Calculated properties

r2SCAN meta-GGA predicts that the point defect W_{Al} in Ga7AlAs8 (space group No. 216) (chemically ordered alloy) (remark: this charge state isn't settled) has a Bader charge of the W atom (defect charge 0) of 0.87 e.